Computed values

When rhombohedral BaCaF4 [R-3m] is calculated with PBE0@PBE, the calculated smallest direct gap is 9.607 eV.

We ran DFT (PBE) on the zinc blende CdTe(110) surface [F-43m] (14.0 Å film) and found that its surface energy is 0.2 J/m2.

When a (0001) film of FeCo2 (about 12 Å thick ({111} on the underlying cubic axes)) is calculated with DFT-LDA, the net moment is 1.7 μB/atom.

We ran DFT (PBEsol) on the (10-10) surface of wurtzite MgTe [P63mc] (4.0 Å film) and found that its surface energy is 0.3 J/m2.

When a sheet of SbAsN2 is calculated with DFT (PBEsol), the ionization energy is 4.9 eV.

We ran DFT-LDA on a 2D slab of monoclinic Sc4Se3Te3 [P2/m] (1 layer) and found that its electron affinity is 5.2 eV.

We ran HSE06@PBE on the scheelite ZrGeO4(001) surface (5.3 Å film) and found that its electron affinity is 3.4 eV.

We ran Stillinger-Weber (force field) on rhombohedral Cd3HgSeTe3 [R3m] and found that its volume is 32 Å³/atom.